DFT results

compound	space group	case	functional	result
orthorhombic ordered Hf<sub>0.25</sub>Zr<sub>0.75</sub>O<sub>2</sub>	Pmm2	+2% biaxial strain parallel to (010)	HSE06@PBE	calculated bandgap energy 6.13 eV
monoclinic ordered Ga<sub>0.5</sub>Al<sub>0.5</sub>	Cm	-	WC	N(E) within ~0.2 eV of E<sub>F</sub> 0.392 states/eV per atom